Simulation summary

| Formula | Symmetry | Theory | Remark | Result |
|---|---|---|---|---|
| MgZnSSe | R3m | PET-OMAD-S (machine-learned potential) | - | shear modulus (VRH average) 32.03 GPa; aggregate Young's modulus Y (VRH) 84.10 GPa; C11 120.0 GPa; C12 59.51 GPa; C13 45.69 GPa; C33 132.9 GPa |
| BaCaTi2O6 | P4mm | rigid-ion Morse (force field) | doubtful: it relaxed to a cell whose proportions differ from the given one's by over 8% | shear modulus (VRH average) 86.89 GPa; aggregate Young's modulus Y (VRH) 222.5 GPa; C11 316.4 GPa; C12 62.16 GPa; C13 126.7 GPa; C33 254.1 GPa |
| Cd4CF4 | I4/mmm | SevenNet-l3i5 (machine-learned potential) | - | shear modulus (VRH average) 20.70 GPa; aggregate Young's modulus Y (VRH) 57.24 GPa; C11 114.2 GPa; C12 53.56 GPa; C13 64.84 GPa; C33 148.5 GPa |
| monoclinic Co2Ni2GeSi3 | No. 6 | MACE-MPA-0 (machine-learned potential) | - | shear modulus (VRH average) 80.83 GPa; aggregate Young's modulus Y (VRH) 210.0 GPa |